Calculations on WMo3S8 in P-6m2 (-1.6% biaxial strain in the (0001) plane) with GFN1-xTB (tight binding) (remark: doubtful: it relaxed to a cell whose proportions differ from the given one's by over 8%) yield an elastic strain energy of 5.721 meV per atom and an average in-plane stress (tensile positive) of -3.385 GPa.

Calculations on InGa2AlO6 in R3, #146 (-2% uniaxial strain along [0001]) with MACE-MPA-0 (machine-learned potential) yield an elastic strain energy of 3.106 meV per atom and a stress along the uniaxial loading direction (positive for tension) of -4.819 GPa.

Calculations on LiFe6Ga4 in R-3m, #166 (-1.5% biaxial strain in the (0001) plane) with PBEsol (remark: doubtful) yield an elastic strain energy of 7.373 meV per atom.

Calculations on Pt2NiCu9 in P4/mmm, #123 (-1% biaxial strain in the (110) plane) with LDA yield an elastic strain energy of 2.142 meV per atom and an average in-plane stress (tensile positive) of -3.006 GPa.

With EAM (force field), we obtain for AgAl4 in P-6m2, #187 (-1% biaxial strain in the (11-20) plane) (remark: doubtful: it relaxed to a cell whose proportions differ from the given one's by over 8%) an elastic strain energy of 1.483 meV per atom and an average in-plane stress (tensile positive) of -1.414 GPa.

Calculations on Ta2W2Mo in Fmm2, #42 (-2.4% uniaxial strain along [001]) with EAM (force field) yield an elastic strain energy of 8.697 meV per atom and a stress along the uniaxial loading direction (positive for tension) of -6.911 GPa.

With vdW-DF-cx, we obtain for ordered CdS0.5Se0.5 in P-4m2, #115 (-1.5% biaxial strain in the (001) plane) an elastic strain energy of 1.618 meV per atom and an average in-plane stress (tensile positive) of -0.642 GPa.

With SevenNet-l3i5 (machine-learned potential), we obtain for ZrNbF6 in Fm-3m, #225 (+0.5% biaxial strain in the (111) plane) an elastic strain energy of 0.068 meV per atom and an average in-plane stress (tensile positive) of 0.122 GPa.